First-principles data

compound	case	method	remark	result
(101) surface of α-cristobalite SiO₂ with 4.9 Q³ silanols per nm²	reaction Y-O-H* + SiH(NMe2)3 → Y-O-SiH(NMe2)2* + HNMe2 (next cycle's ligand exchange; following O-H* + YCp3 → O-Y(C5H5)2* + CpH and then O-Y(C5H5)2* + H2O → O-Y(C5H5)(OH)* + CpH and then O-Y(C5H5)(OH)* + H2O → O-Y(OH)2* + CpH; the grafted Y is bonded to three O and one OH of the surface), 1.63 nm² supercell	HSE06-D3(BJ)//r2SCAN+rVV10	not checked against measurements; a surface group had already gained or lost an atom, unlike in the equation; the reference surface relaxed to a lower form; the starting fragment isn't quite the equation's	ΔE_ads of the pre-reaction complex (negative when bound) -1.21 eV; E_rxn (non-interacting reactants to non-interacting products) -0.91 eV; E(separated products) − E(separated reactants) at the best site found -1.57 eV; reaction energy ΔE_r before product desorption, referenced to the separated reactants -1.20 eV; energy change on desorption of the product molecule (adsorbed → gas) 0.28 eV
hydrogen-terminated silicon (110) with one Si-H bond per top-layer atom	etch step H2O2(g) → H2O (near the surface, with no covalent bond to it) + O (on the site's own Si and its neighbour Si), with the surface's Si-Si parted (the first reaction of H2O2 near the Si-Si back bond of (*Si)(*SiH)2SiF), 1.25 nm² surface cell	r2SCAN+rVV10	not checked against measurements	ΔE_ads prior to reaction (< 0 when bound) -0.31 eV; ΔE (separated reactants → product) -5.13 eV
Ge(111) with one H bonded to every outermost Ge atom	etch step (*Ge)SiBr3 + Br(g) → *Ge• + SiBr4(g) (Br• breaking the last Si-Ge back bond, from the Si side), 1.25 nm² surface cell	HSE06-D3(BJ)//r2SCAN+rVV10 with a ωB97M-V cluster correction	not checked against measurements; its electronic state is in doubt; the gas has taken charge in one state, which semilocal DFT tends to put too low; without the halogen atom's spin-orbit coupling	ΔE_ads before reaction (negative if bound) -0.20 eV